First-principles data

Crystal  Space group  Functional  Result
Al₂Zn₉Ca₃  Immm  DFT (r2SCAN)  n(Zn 3d) per atom summed over filled states 10; Zn 3d-band center vs. EF (occupied states) -7.57 eV; n(Al 3p) per atom summed over filled states 3.4; Al 3p-band center vs. EF (occupied states) -3.08 eV
monoclinic V₆C₅  C2/m  DFT (r2SCAN)  n(V 3d) per atom summed over filled states 3.8; V 3d-band center vs. EF (occupied states) -3.39 eV; n(C 2p) per atom summed over filled states 3.3; C 2p-band center vs. EF (occupied states) -4.70 eV